DFT results

HSE06+D3(BJ) run on ordered IrSn0.5Ge0.5Se4 in P-1, triclinic (remark: doubtful: the cell and its end members may not have kept one structure) finished: energy of mixing from IrSnSe4 and IrGeSe4 in the C2/m structure = 6.014 meV/atom